formula; functional; remark; refractive index at 1550 nm
amorphous Ge0.12As0.22Te0.66; r²SCAN with HSE06's shift; a learned potential made the glass; 4.324